Simulation summary

hafnium(IV) oxide (HfO2) [Pca21], interstitial O, charge -1, spin 1/2, about C1 symmetry, nucleus: Hf with 7 O at 2.05 to 2.21 Å, 2.07 Å from the atom with the most spin by PBEsol on HSE06 geometries (remark: this charge is never the stable one; the electron may be partly the host's own; the isotropic part lacks core polarization) => isotropic ¹⁷⁷Hf hyperfine coupling a -7.72 MHz, axial ¹⁷⁷Hf hyperfine coupling b (A∥ = a + 2b) -0.34 MHz